Simulation summary

## Zr8Mn (I4/mmm, no. 139)
r2SCAN results
magnetisation: 0.21 T
spin polarisation at Fermi level: -4 %

## SrLa2 (P-3m1)
r2SCAN results
width of hyperbolic range: 0.00 eV
mean interband ε2 from 800 to 2500 nm: 36

## Y3Ir2Al3 (Pnma, no. 62)
r2SCAN results
mean Bader basin volume (Y): 16.6 Å³
mean Bader basin volume (Ir): 37.8 Å³
mean Bader basin volume (Al): 14.4 Å³

## Na3Ce2CrS6 (C2/m)
r2SCAN results
states at the Fermi level: 0.35 per eV per atom

## YRhGe (Cmcm)
r2SCAN results
electrons per atom (filled shells, Ge 4p): 2.9
band centre from the Fermi level (filled shells, Ge 4p): -3.20 eV

## Na2NpMoO6 (P2_1/c, no. 14)
r2SCAN results
volume: 13 Å³/atom

## Zn3Cr4(PO4)6 (P-1, no. 2)
r²SCAN+U results
elastic constant (C24): 11.5 GPa
elastic constant (C25): -8.7 GPa
elastic constant (C26): -6.1 GPa
elastic constant (C34): -0.7 GPa
elastic constant (C35): -11.0 GPa
elastic constant (C36): -6.1 GPa

## SrAuSn (P-6m2, no. 187)
r2SCAN results
reflectance (450 nm): 42 %
reflectance (550 nm): 50 %
reflectance (633 nm): 62 %
reflectance (650 nm): 62 %